formula & space group & functional & excess enthalpy over a mechanical mixture of I4/mmm Ta8Co and I4/mmm Nb8Co [meV per atom] \\
\hline
orthorhombic Ta-Nb-Co compound Ta2Nb6Co & Immm & PET-OMat-S (machine-learned potential) & 9.328 \\